Simulation summary

compound, space group, system, theory, remark, surface energy [J/m²]
Nb5WMn4 intermetallic, P4/mmm, "(101) slab, 9.0-Å-thick slab", DFT (PBEsol), -, 3.14
Y3PTe2, P-3m1, "(10-10) surface, 3.6 Å film", AM05, doubtful: it includes the strain energy of another functional's geometry, 1.03
In2PSb, P21/m, "(001) slab, 10.8-Å-thick slab", DFT-LDA, doubtful: it includes the strain energy of another functional's geometry, 0.30
Mg2Ga intermetallic, P-62m, "(10-10) slab, 6.7-Å-thick slab", r²SCAN+SOC, doubtful: it includes the strain energy of another functional's geometry, 0.81